First-principles data

At the PBEsol (partly with r²SCAN force constants) + T-matrix and Boltzmann transport level, Ti on Ga's site in zinc-blende GaAs (F-43m) (charge -1, 2 unpaired electrons, no free-carrier scattering, 1e20 defects/cm³, 300 K, relaxation-time approximation) (remark: the same calculation in r2SCAN missed its lab check on dopants that give free carriers; the defect's scattering is probably a little low; leaves out scattering by the defect's spin or reorientation; from a small supercell, whose images affect the defect strongly; the force constants are rough; sensitive to a small gap between the defect's levels) shows a vibrational frequency below which modes carry 50% of the phonon heat flux of 1.4 THz and a phonon mean free path at 50% cumulative thermal conductivity of 130 nm.
According to HSE06 (partly with r²SCAN force constants) + T-matrix and Boltzmann transport, a Cu-on-Ga substitution in GaN (charge q = 0, 2S = 2, n_def = 1×10²⁰ cm⁻³, T = 300 K, BTE-RTA) (remark: the same calculation in r2SCAN missed its lab check; leaves out scattering by the defect's spin or reorientation; rough, as its electronic state depends on the k-points) has a vibrational frequency below which modes carry 50% of the phonon heat flux of 2.2 THz and a phonon mean free path at 50% cumulative thermal conductivity of 490 nm.